First-principles data

| Compound | Space group | Case | Method | Remark | Mean change in bond length after relaxation, relative to the as-cut structure [%] | Largest center-to-center distance between atoms across the nanowire [angstrom] |
|---|---|---|---|---|---|---|
| cubic Mo3Al intermetallic | Pm-3n, no. 223 | free-standing wire, 0.6 nm across and running along [111],, 16 atoms per repeat, as Al4Mo12 | DFT-r2SCAN | magnetic here, unlike the bulk, perhaps spuriously | -3.7 | 5.0 |
| RhSi | Pnma | free-standing 0.47 nm diameter [010] nanowire, 4 atoms per repeat, as Rh2Si2 | DFT-r2SCAN | - | -5.7 | 3.3 |
| cubic Ir | Fm-3m, no. 225 | free-standing wire, 1.24 nm across and running along [110],, 23 atoms per repeat | DFT-r2SCAN | magnetic here, unlike the bulk, perhaps spuriously | -1.3 | 11.5 |
| cubic cobalt silicide CoSi2 | Fm-3m, no. 225 | free-standing wire, 0.87 nm across and running along [110],, 18 atoms per repeat, as Co6Si12 | DFT-r2SCAN | - | -1.1 | 7.7 |
| cubic RhAl intermetallic | Pm-3m, no. 221 | free-standing wire, 0.48 nm across and running along [100],, 4 atoms per repeat, as Al2Rh2 | DFT-r2SCAN | magnetic here, unlike the bulk, perhaps spuriously | -4.1 | 2.9 |
| Pt | Fm-3m | free-standing 0.46 nm diameter [110] nanowire, 3 atoms per repeat | DFT-PBEsol | - | -3.4 | 2.5 |
| NiAl | Pm-3m | free-standing 1.15 nm diameter [110] nanowire, 36 atoms per repeat, as Al18Ni18 | DFT-r2SCAN | magnetic here, unlike the bulk, perhaps spuriously | -1.3 | 10.5 |